First-principles data

* YTaO4 in I41/amd: DFT-r2SCAN bulk modulus B 139 GPa
* CaSc8SiS10 in P1, triclinic: DFT-r2SCAN bulk modulus B 73 GPa
* Zr2Pb in P63/mmc, hexagonal: DFT-r2SCAN bulk modulus B 106 GPa
* Ru2ZnSn in P4/mmm, tetragonal: r2SCAN+rVV10 bulk modulus B 208 GPa
* Lu8Hf3Se18 in C2: r2SCAN+D4 bulk modulus B 33 GPa
* TlMo3Se3 in P63/m, hexagonal: DFT-r2SCAN bulk modulus B 41 GPa
* BeAl2O4 in Fd-3m, cubic: DFT-r2SCAN bulk modulus B 226 GPa; vs observed: BeAl2O4 (chrysoberyl): bulk modulus 242 GPa (single crystal, isothermal, K' assumed 4, diamond anvil cell XRD)
* UO2(SeO4) in P21/c: r2SCAN+D4 bulk modulus B 27 GPa